isolated Cu adatom on Al(111) whose top layer contains Mg at a fraction of 1/4 / transition-state theory on RPBE with r²SCAN+rVV10's prefactor (remark: not checked against measurements; the added element's arrangement is assumed; the prefactor is assumed, and may be tenfold off) / rate per path of exchange with a surface atom (25 °C): 3.1e+07 s⁻¹ / rate per path of exchange with a surface atom (100 °C): 3.2e+08 s⁻¹ / rate per path of exchange with a surface atom (250 °C): 4.7e+09 s⁻¹ / rate per path of exchange with a surface atom (400 °C): 2.1e+10 s⁻¹
single W atom adsorbed on Cu(110) at a biaxial strain of −1.5% / transition-state theory on PBEsol with r²SCAN+rVV10's prefactor (remark: not checked against measurements; the adatom is metastable, as it's lower once it enters or rearranges the surface; the adatom is partly embedded, or the surface buckles under it; the prefactor is assumed, and may be tenfold off; only a scale, as the barrier is under 3 kT) / rate per path of exchange with a surface atom (25 °C): 4.5e+12 s⁻¹ / rate per path of exchange with a surface atom (100 °C): 4.8e+12 s⁻¹ / rate per path of exchange with a surface atom (250 °C): 5.1e+12 s⁻¹ / rate per path of exchange with a surface atom (400 °C): 5.3e+12 s⁻¹